Within hybrid DFT (HSE06), the (110) surface of MnCu2Ga intermetallic (#225) (4.1 Å thick) is found to have a theoretical VBM–CBM gap of 0.0 eV.